DFT results

ZnPSeS2 (C2/m) was studied in rVV10, where its mean atomic volume equals 21.8 Å³/atom.